1. La3RhO7 (Cmcm): r²SCAN bulk modulus 121 GPa
2. CuSi2P3 (Cmc2_1): HSEsol static dielectric constant 12.3
3. InI3 (P-3), temperature: 300: Boltzmann equation in r2SCAN mean lattice thermal conductivity at 300 K by the Boltzmann equation in r2SCAN 0.43 W/(m K), lattice thermal conductivity in its worst direction at 300 K by the Boltzmann equation in r2SCAN 0.39 W/(m K), ratio of the best direction's lattice thermal conductivity to the worst's at 300 K by the Boltzmann equation in r2SCAN 1.16, mean width of the phonons, as a share of their frequency, in r2SCAN at 300 K 5.6 %, share of the lattice thermal conductivity that is tunnelling between modes in r2SCAN at 300 K 43 %
4. HfSnO4 (Cmmm), temperature: 300, grain: 20, mass of: Sn, mass: 178.5: Boltzmann equation in the hybrid HSE06, with Sn's mass set to 178.5 mean lattice thermal conductivity at 300 K by the Boltzmann equation in HSE06, with one element's mass changed 34.85 W/(m K), lattice thermal conductivity in its best direction at 300 K by the Boltzmann equation in HSE06, with one element's mass changed 48.15 W/(m K), lattice thermal conductivity in its worst direction at 300 K by the Boltzmann equation in HSE06, with one element's mass changed 27.86 W/(m K), ratio of the best direction's lattice thermal conductivity to the worst's at 300 K by the Boltzmann equation in HSE06, with one element's mass changed 1.73, mean lattice thermal conductivity with one isotope of each element at 300 K by the Boltzmann equation in HSE06, with one element's mass changed 35.95 W/(m K), mean width of the phonons, as a share of their frequency, at 300 K by the Boltzmann equation in HSE06, with one element's mass changed 1.03 %
5. AcSn3(1 1 0) surface (Pm-3m): LDA surface energy 0.79 J/m2
6. W4NiOs5 (Amm2): r²SCAN formation energy 0.06 eV/atom
7. MgNb2O4 (Pnnm): G₀W₀@r2SCAN (with r2SCAN's spin-orbit coupling added) calculated least direct gap by G0W0 with spin-orbit coupling 2.27 eV, calculated excess of the least direct gap over the band gap by G0W0 with spin-orbit coupling 0.05 eV
8. (OF2)(PF5) (P-1): r2SCAN+rVV10 energy above competing phases 36 meV/atom
9. FeCrO3(01-12) surface (R32): r2SCAN+U ionization energy 5.53 eV
10. NbAs2(2 0 -1) surface (C2/m): r²SCAN work function 4.99 eV
11. NaGaSb4(0 0 1) surface (Pnma): r2SCAN+rVV10 (remark: may be polar) surface energy 0.55 J/m2
12. Y2Pt3Al5 (Cmc2_1): r²SCAN mean ε2 of the transitions between bands from 800 to 2500 nm 41.0, mean absorption of a small sphere in water from 700 to 1350 nm 5.6 μm² per μm³, mean absorption of a small sphere in water from 400 to 700 nm 19.5 μm² per μm³